When In3NiAl3Ge2 [P-62m] is calculated with r2SCAN meta-GGA, the crystallographic density Dx is 6.216 g cm⁻³, the average nearest-neighbor distance is 2.627 Å, the lattice constant a is 6.910 Å, the unit-cell parameter c is 4.065 Å and the mean distance between the nickel site and the 9 closest atoms is 2.600 Å.
We ran r2SCAN meta-GGA on Sr3Ca3As4N2 [P-62m] and found that its crystallographic density Dx is 3.986 g cm⁻³, its average nearest-neighbor distance is 2.516 Å, its lattice constant a is 7.613 Å, its unit-cell parameter c is 5.900 Å and its mean radius of the first coordination shell around the nitrogen site is 1.870 Å.
We ran DFT (PBEsol) on Ag5Si2 [P-1] and found that its crystallographic density Dx is 8.794 g cm⁻³, its average nearest-neighbor distance is 2.725 Å, its lattice constant a is 4.856 Å, its lattice parameter b is 4.877 Å, its unit-cell parameter c is 5.019 Å and its mean distance between the silicon site and the 12 closest atoms is 2.821 Å.
We ran DFT (PBEsol) on Ti2FeAuCo2Al2 [P-4m2] (remark: not the ground state) and found that its crystallographic density Dx is 8.300 g cm⁻³, its average nearest-neighbor distance is 2.525 Å, its lattice constant a is 4.022 Å, its unit-cell parameter c is 6.435 Å and its mean distance between the gold site and the 8 closest atoms is 2.659 Å.
We ran HSE06 hybrid DFT on InBr [Fm-3m] and found that its crystallographic density Dx is 4.303 g cm⁻³, its average nearest-neighbor distance is 3.349 Å, its lattice constant a is 6.698 Å and its mean distance between the bromine site and the 6 closest atoms is 3.349 Å. Experimentally, InBr (orthorhombic, Cmcm) has a density of 4.96 g/cm³.
We ran r2SCAN meta-GGA on Ba2AgMg4Al3 [P-4m2] and found that its crystallographic density Dx is 3.374 g cm⁻³, its average nearest-neighbor distance is 3.009 Å, its lattice constant a is 4.929 Å, its unit-cell parameter c is 11.36 Å and its mean radius of the first coordination shell around the magnesium site is 2.846 Å.
When AgCd2InSe4 [Cm] is calculated with r2SCAN meta-GGA, the crystallographic density Dx is 5.551 g cm⁻³, the average nearest-neighbor distance is 2.607 Å, the lattice constant a is 15.84 Å, the lattice parameter b is 4.316 Å, the unit-cell parameter c is 7.496 Å and the angle β between the conventional lattice vectors a and c is 117.0 deg.
We ran DFT (PBEsol) on Rh4Ir [R-3m] and found that its crystallographic density Dx is 14.73 g cm⁻³, its average nearest-neighbor distance is 2.677 Å, its lattice constant a is 2.680 Å, its unit-cell parameter c is 32.83 Å and its mean distance between the iridium site and the 12 closest atoms is 2.681 Å.
When SnSiP2 [I-42d] is calculated with r2SCAN meta-GGA, the crystallographic density Dx is 3.994 g cm⁻³, the average nearest-neighbor distance is 2.402 Å, the lattice constant a is 6.553 Å, the unit-cell parameter c is 8.084 Å and the mean distance between the tin site and the 4 closest atoms is 2.856 Å.
We ran r2SCAN+rVV10 on Sn2As2Se5 [P-3m1] (P-3m1 site ordering, fraction of unlike pairs = 0%) and found that its crystallographic density Dx is 5.910 g cm⁻³, its average nearest-neighbor distance is 2.746 Å, its lattice constant a is 4.005 Å and its unit-cell parameter c is 31.64 Å.
When scheelite-type LuAsO4 is calculated with HSE06 hybrid DFT, the crystallographic density Dx is 7.665 g cm⁻³, the average nearest-neighbor distance is 1.800 Å, the lattice constant a is 4.955 Å, the unit-cell parameter c is 11.08 Å and the mean distance between the arsenic site and the 4 closest atoms is 1.701 Å.
We ran HSE06 hybrid DFT on CdHgS2 [Cm] and found that its crystallographic density Dx is 6.082 g cm⁻³ and its average nearest-neighbor distance is 2.554 Å.
When VCu3 [P6_3/mmc] is calculated with r2SCAN meta-GGA (remark: not the ground state), the crystallographic density Dx is 8.093 g cm⁻³, the average nearest-neighbor distance is 2.569 Å, the lattice constant a is 5.215 Å, the unit-cell parameter c is 4.208 Å and the d_min(Cu–any atom) is 2.558 Å.
When GeNH6F [R3m] is calculated with HSE06+D3, the crystallographic density Dx is 1.974 g cm⁻³, the average nearest-neighbor distance is 1.319 Å, the lattice constant a is 4.578 Å, the unit-cell parameter c is 15.53 Å and the mean distance between the germanium site and the 3 closest atoms is 1.510 Å.
We ran HSE06 hybrid DFT on Cs2LiAlH6 [Fm-3m] and found that its crystallographic density Dx is 3.394 g cm⁻³, its average nearest-neighbor distance is 2.102 Å, its lattice constant a is 8.427 Å and its mean distance between the cesium site and the 12 closest atoms is 2.995 Å.
When SrAl2PtO6 [R-3] is calculated with r2SCAN meta-GGA, the crystallographic density Dx is 5.530 g cm⁻³, the average nearest-neighbor distance is 1.960 Å, the lattice constant a is 5.019 Å, the unit-cell parameter c is 17.86 Å and the mean distance between the aluminum site and the 3 closest atoms is 1.879 Å.
We ran r2SCAN meta-GGA on Au3Ni4 [C2/m] (AFM, alternating (010) planes) and found that its crystallographic density Dx is 14.43 g cm⁻³ and its average nearest-neighbor distance is 2.514 Å.
When BeAg2VSe4 [I-4] is calculated with r2SCAN meta-GGA, the crystallographic density Dx is 5.388 g cm⁻³, the average nearest-neighbor distance is 2.351 Å, the lattice constant a is 5.826 Å, the unit-cell parameter c is 10.74 Å and the mean distance between the vanadium site and the 4 closest atoms is 2.361 Å.
When MgZrCo2 [Fm-3m] (+3% biaxial strain parallel to (110)) is calculated with r2SCAN meta-GGA, the crystallographic density Dx is 6.505 g cm⁻³, the average nearest-neighbor distance is 2.641 Å, the d_min(Co–first shell) is 2.640 Å, the distance from Co to its farthest first-shell neighbor is 2.732 Å and the out-of-plane strain ε⊥ for the (110) orientation is -2.117 %.
We ran r2SCAN meta-GGA on Sr3NiBi2O9 [P-3m1] and found that its crystallographic density Dx is 7.092 g cm⁻³, its average nearest-neighbor distance is 2.173 Å, its lattice constant a is 5.778 Å, its unit-cell parameter c is 7.154 Å and its mean distance between the bismuth site and the 6 closest atoms is 2.116 Å.
When graţianite (MnBi2S4) (AFM, alternating (001) planes) is calculated with r2SCAN meta-GGA, the crystallographic density Dx is 5.944 g cm⁻³ and the average nearest-neighbor distance is 2.591 Å.
When NbMo2SiC4 [P3m1] (P3m1 site ordering, fraction of unlike pairs = 30%) is calculated with r2SCAN meta-GGA, the crystallographic density Dx is 5.961 g cm⁻³ and the average nearest-neighbor distance is 1.968 Å.
When NaRhBr6 [R-3] is calculated with r2SCAN meta-GGA, the crystallographic density Dx is 4.566 g cm⁻³, the average nearest-neighbor distance is 2.530 Å, the lattice constant a is 6.701 Å and the mean radius of the first coordination shell around the bromine site is 2.470 Å.
When USb2 [P4/nmm] is calculated with DFT (PBEsol) (remark: not the ground state), the crystallographic density Dx is 10.39 g cm⁻³, the average nearest-neighbor distance is 3.049 Å, the lattice constant a is 4.250 Å, the unit-cell parameter c is 8.523 Å and the d_min(U–any atom) is 3.071 Å. When it is measured, the density is 10.04 g/cm³ (tetragonal) and a = 4.281, c = 8.759 Å (Cu2Sb type).
We ran r2SCAN+D3(BJ) on SnW3S3Se5 [P3m1] and found that its crystallographic density Dx is 7.786 g cm⁻³, its average nearest-neighbor distance is 2.523 Å, its lattice constant a is 3.353 Å, its unit-cell parameter c is 25.44 Å and its mean distance between the tin site and the 6 closest atoms is 2.532 Å.
When rock salt CdO is calculated with r2SCAN meta-GGA, the crystallographic density Dx is 8.088 g cm⁻³, the average nearest-neighbor distance is 2.362 Å, the lattice constant a is 4.725 Å and the mean distance between the cadmium site and the 6 closest atoms is 2.362 Å. Experiment gives it a density of 8.15 g/cm³ (rock-salt) and a = 4.698 Å (cubic).
We ran r2SCAN meta-GGA on Al3VC2P2 [P-3m1] and found that its crystallographic density Dx is 3.794 g cm⁻³, its average nearest-neighbor distance is 2.182 Å, its lattice constant a is 3.111 Å and its mean distance between the aluminum site and the 3 closest atoms is 2.075 Å.
When ZrMnRhGe [F-43m] is calculated with r2SCAN meta-GGA, the crystallographic density Dx is 9.122 g cm⁻³, the average nearest-neighbor distance is 2.669 Å, the lattice constant a is 6.164 Å and the mean distance between the zirconium site and the 8 closest atoms is 2.669 Å.
We ran r2SCAN+D3(BJ) on CdClI [C2/m] and found that its crystallographic density Dx is 4.984 g cm⁻³, its average nearest-neighbor distance is 2.738 Å, its lattice constant a is 13.87 Å, its lattice parameter b is 4.114 Å, its unit-cell parameter c is 6.868 Å and its angle β between the conventional lattice vectors a and c is 110.9 deg.
When Ba4Ga3Si [Pmm2] is calculated with r2SCAN meta-GGA, the crystallographic density Dx is 4.713 g cm⁻³, the average nearest-neighbor distance is 3.043 Å, the lattice constant a is 4.384 Å, the lattice parameter b is 4.970 Å, the unit-cell parameter c is 12.72 Å and the mean distance between the silicon site and the 2 closest atoms is 2.627 Å.
We ran r2SCAN meta-GGA on MgSnB4 [P6/mmm] and found that its crystallographic density Dx is 4.596 g cm⁻³, its average nearest-neighbor distance is 2.094 Å, its lattice constant a is 3.093 Å, its unit-cell parameter c is 8.123 Å and its mean distance between the tin site and the 12 closest atoms is 2.943 Å.
We ran HSE06+D3 on C8H7NSe2 [P2_1] and found that its crystallographic density Dx is 2.038 g cm⁻³, its average nearest-neighbor distance is 1.189 Å, its lattice constant a is 4.123 Å, its lattice parameter b is 7.245 Å, its unit-cell parameter c is 15.02 Å and its angle β between the conventional lattice vectors a and c is 88.03 deg.